amorphous Al2O3 with 7.2 OH per nm², Mo(CO)6 adsorbed on a full inhibitor layer of isopropanol (bound by iPrOH + OH* → C3H7O* + H2O; 3.6 per nm²), less one molecule per cell,, 1.11 nm² cell / transition-state theory on optB88-vdW//r²SCAN+rVV10 (remark: not checked against measurements; one patch of a glass that a learned potential made; the slab has a lower form; with estimated vibrations) / Arrhenius activation energy of molecular desorption (250 °C) 0.72 eV / log10 of the rate constant of molecular desorption in s⁻¹ (150 °C) 7.8 / log10 of the rate constant of molecular desorption in s⁻¹ (250 °C) 9.4 / log10 of the rate constant of molecular desorption in s⁻¹ (350 °C) 10.6
SiOCH model surface of methylated a-SiO2 (2.8 Si-CH3/nm², 1.4 OH/nm²), bis(acetylacetonato)dicarbonylruthenium adsorbed, 1.45 nm² supercell / transition-state theory on r²SCAN+rVV10 (remark: not checked against measurements; one patch of a glass that a learned potential made; the slab may have a lower form) / Arrhenius activation energy of molecular desorption (250 °C) 0.97 eV / log10 of the prefactor of molecular desorption in s⁻¹ (250 °C) 19.8 / log10 of the rate constant of molecular desorption in s⁻¹ (150 °C) 8.1 / log10 of the rate constant of molecular desorption in s⁻¹ (250 °C) 10.4 / log10 of the rate constant of molecular desorption in s⁻¹ (350 °C) 11.9 / log10 of the rate constant of molecular desorption in s⁻¹ (450 °C) 12.9